Computed values

cubic AlNiMnNb (space group F4̄3m, no. 216) was studied in DFT (r2SCAN), where its a-axis length equals 5.951 Å, its mass per unit volume equals 7.359 g/cm³, its mean nearest-neighbour (NN) spacing equals 2.577 Å and its mean Al–neighbor distance (8 nearest neighbors) equals 2.577 Å.